Calculated properties

At the r²SCAN+rVV10 level, the reaction Al(OCH3)* + F* + CH3OH(g) → Al(OCH3)2* + HF(g) at a top Al atom (originally bonded to 3 O and 3 F) on fluorinated α-Al2O3(0001), with 15.3 F per nm² (1.37 nm² cell) (remark: not checked against measurements; a state may be metastable) shows a ΔE_uptake of the ligand of 0.30 eV.